1. gas-phase reaction [Sc(tBu)3]2 → 2 Sc(tBu)3: a collision-limit estimate on r²SCAN-D4//PBE0-D3(BJ) (remark: not checked against measurements; the functionals disagree widely; a species has a lower, rearranged form; at the collision or kT/h limit) log10(k∞,max/s⁻¹) at 300 °C 13.1, log10(k∞,max/s⁻¹) at 400 °C 13.1
2. the gas-phase reaction Zr(NEt2)4 → Zr(NHEt)(NEt2)3 + C2H4: PBE0-D3(BJ) (remark: not checked against measurements) reaction enthalpy at 298 K 87.8 kJ mol⁻¹, ΔS of reaction at T = 298 K and p = 1 bar 164 J/(mol K)
3. Ru_2 on NH-terminated TiN(111), NH filling every site of the next N layer, unreacted with the surface: DFT-PBEsol (remark: the same calculation in r2SCAN+rVV10 missed its lab check; rests on an intact structure that is metastable against reacting with the surface; an idealized termination) energy of the heaped or upright form less the flat-lying form -0.19 eV
4. gas-phase reaction cyclo[C(CH2)CHCHCHCH] → cyclo[C(CH)CHCHCHCH] + H: a collision-limit estimate on PBE0-D3(BJ) with Lindemann falloff (remark: not checked against measurements) log k upper limit (base 10, k in s⁻¹) at 300 °C and 100 Pa N2 -24.2
5. a-HfO2 with F coverage of 6.7 nm⁻²: PBEsol ΔSCF on r²SCAN+rVV10 geometries (remark: its lab check passed, but had no case like this; one small patch, and a learned potential made the glass; the surface is metastable, as it has a lower form) binding energy Eb of the 1s level of interior oxygen approximately 7 Å deep (with respect to the vacuum level, aligned to one measured peak) 535.78 eV
6. LaScO3 crystallized in a perovskite lattice, biaxially strained (111) film, ε = +2%, space group P21/c, pseudo-cubic frame with a ≤ b ≤ c: DFT (LDA) (remark: not checked against measurements) unit-cell edge length a 4.013 angstrom, lattice constant b 4.013 angstrom, c-axis lattice constant 4.037 angstrom, V/Z 64.95 Å3, average cation–anion–cation bond angle between linked octahedra 148.1 deg, largest absolute difference between a cell angle and 90° 1.7 deg
7. amorphous InGaZnO4 (a-InGaZnO4), In atom (bonded to 5 O; to 6 O without the defect; 3.88 Å from the defect) at interstitial H (charge -1; as H on metal; nearest metals Zn at 1.7 Å, Ga at 1.7 Å, Ga at 3.1 Å, In at 3.4 Å and In at 3.4 Å): DFT (r2SCAN) (remark: not checked against measurements; a learned potential made the glass; usually not the lowest form at this charge; includes a lasting rearrangement of the glass; without the cell's charged background, about 0.2 eV higher per unit of positive charge; with the core hole its sign may differ) In 1s BE shift (initial state only) vs. mean In BE of the defect-free film -0.21 eV, change in the atom's initial-state In 1s binding energy on introducing the defect -0.10 eV
8. fluorinated (0001) surface of wurtzite ZnO (initial bridging F coverage 5.6 nm⁻²) at an adsorbed HF coverage of 1.8 nm⁻², 1.08 nm² surface cell: RPBE//r²SCAN+rVV10 (remark: a rebuilt layer, which a real surface needn't reach; the polar slab has an unscreened field) shift of the vacuum level from the unmodified surface, relative to the potential deep in the slab -0.46 eV
9. gas-phase DEA reaction ZrClBr2 + e⁻ → ZrBr2⁻ + Cl: PBE0-D3(BJ)//ωB97X-D3(BJ) (remark: not checked against measurements; a ground state's spin is unsure) thermochemical threshold Eth(0 K) 3.85 eV
10. a-In-Zn-O (In:Zn = 5:1) containing an H_i defect, charge state +1, H forms a hydroxyl on an O with two Zn neighbours (1.98, 2.12 Å) and one In (2.21 Å), nearest other O 1.53 Å from H: DFT (r2SCAN) (remark: a learned potential made the glass; this method's wavenumbers just missed their lab check) calculated harmonic O-H stretch frequency 2529 cm⁻¹, O–H bond length 1.026 angstrom, net charge on H by Bader partitioning 0.62 e
11. YPd in Cmcm, averaged over orientations, single crystal with fully diffuse surfaces: RPBE + a Boltzmann size-effect model (remark: not checked against measurements; its bulk resistivity comes from a calculation that missed its lab check) resistivity of a 5 nm wide square wire at 295 K 48.1 micro-ohm cm, resistivity of a 10 nm wide square wire at 295 K 32.0 micro-ohm cm, resistivity of a 20 nm wide square wire at 295 K 23.9 micro-ohm cm, resistivity of a 50 nm wide square wire at 295 K 19.3 micro-ohm cm
12. zirconium silicate in I41/amd, no. 141, point defect Al_Si: DFT (r2SCAN) Al–O nearest-neighbour bond length for charge 0 1.71 angstrom, distance of the Al atom from the lattice site, charge 0 0.14 angstrom
13. rock salt AlN with Lu on 25% of the cation sites, stress-free, one quasi-random Al36Lu12N48 cell: DFT (r2SCAN) (remark: the same calculation in r2SCAN+rVV10 missed its lab check) energy difference from the wurtzite phase, E − E_wurtzite 339.4 meV per formula unit
14. boron carbide in Cm, no. 8, point defect Cu_i: DD-RSH-CAM (remark: a lower state may be missing; less sure for a partly filled d or f shell; this method missed its lab check) charge-state transition level (+/−) referenced to the VBM 3.06 eV, charge-state transition level (+/−) under the CBM 0.95 eV
15. amorphous Ga2O3 (a-Ga2O3), H atom (of a hydroxyl; nearest O at 0.974 and 2.04 Å; its O has Ga at 1.89 Å (which has 4 O), Ga at 1.95 Å (5 O)) at interstitial H (charge -1; as a hydroxyl; nearest metals Ga at 2.5 Å, Ga at 2.5 Å, Ga at 2.6 Å, Ga at 2.7 Å and Ga at 2.7 Å): HSE06 on r²SCAN geometries (remark: such values missed their lab check, which had only other elements; a learned potential made the glass; metals trap two of the electrons, and in HSE06 such forms are almost never as stable as charge +1; includes a lasting rearrangement of the glass) electric quadrupole coupling constant C_Q of the ²H nucleus 0.267 MHz, ηQ 0.10
16. *CH3C(CH2)CH3 → *CH3C(CH2)CH2 + *H on the Al/Rh-terminated RhAl(110) facet: RPBE//rev-vdW-DF2 (remark: the reactant is unbound in this method, so this means little) transition-state energy relative to the adsorbed reactant 0.86 eV
17. gas-phase silylation Ni(CH2CHCH2)Cp + SiH2Cl2 → Ni(SiHCl2)Cp + CH3CHCH2: PBE0-D3(BJ)//ωB97X-D3(BJ) (remark: not checked against measurements; a ground state's spin is unsure) enthalpy of reaction at 298 K 41.0 kJ mol⁻¹
18. gaseous GeClBr3⁺, doublet, cation of: tribromochlorogermane: ωB97X-D3(BJ) net atomic charge of germanium in the Hirshfeld scheme 0.42 e, net atomic charge of chlorine in the Hirshfeld scheme 0.02 e, Hirshfeld q_min(Br) 0.10 e, maximum Hirshfeld partial charge among the Br atoms 0.23 e, Hirshfeld atomic spin population of germanium 0.01, Hirshfeld atomic spin population of chlorine 0.00
19. Mo(HF)(NH)F5* dissociation to Mo(NH)F5* + HF* on β-Mo2N(001) (Mo/N termination): harmonic transition-state theory on optB88-vdW//rev-vdW-DF2 (remark: the same calculation in rev-vdW-DF2 missed its lab check on barriers; only an estimate, as no saddle converged) lg(k_rev/s⁻¹) at 300 °C, site-normalised, unit coverages 9.7
20. bare Mo(110) surface, ordered monolayer of the alkyne C20H38 (R-C≡CH → RCC* + ½ H2, R = octadecyl): r²SCAN+rVV10 on rev-vdW-DF2 geometries (remark: not checked against measurements; a small difference, which magnifies errors) ΔE_rxn per additional molecule for a coverage change from 3.58 to 4.09 nm⁻² (exothermic if negative) -4.1 eV, ΔE_rxn per additional molecule for a coverage change from 4.09 to 4.77 nm⁻² (exothermic if negative) -5.4 eV
21. the gas-phase ion-pair formation e⁻ + Hthd → (CH3)3CC(O)CHC(OH)C(CH2)(CH3)2⁺ (rearranged) + H⁻ + e⁻, parent molecule: 2,2,6,6-tetramethyl-3,5-heptanedione (enol): B2GP-PLYP-D3(BJ)//ωB97X-D3(BJ) (remark: not checked against measurements) thermochemical threshold Eth(0 K) 8.96 eV
22. surface reaction CH3C(CH2)C(CH2)(CH3)O* + O* ⟶ CH3C(CH2)(O)C(CH2)CH2* + OH* on the Ru(10-11) slab: rev-vdW-DF2 (remark: not checked against measurements) reaction energy with each species adsorbed separately 0.11 eV
23. cubic ceria, point defect W_i, growth conditions chosen to minimise the dopant's formation energy, W chemical potential -0.29 eV referenced to the element: r²SCAN with HSE06 band edges (remark: a lower state may be missing; not checked against measurements) energy of formation for net charge +3 with the electron chemical potential at the VBM -5.77 eV, energy of formation for net charge +2 with the electron chemical potential at the VBM -3.86 eV
24. O-deficient, La-doped monoclinic HfO2 (P21/c), 12.5% of cation sites holding La and 3.12% of O sites empty for charge neutrality, Hf28La4O62 SQS supercell, one configuration, matched to the polar phase's (001) plane at 0% biaxial strain, own lowest-energy orientation: r²SCAN+rVV10 mean qB(La) 2.14 e, mean qB(Hf) 2.71 e, mean qB(O) -1.36 e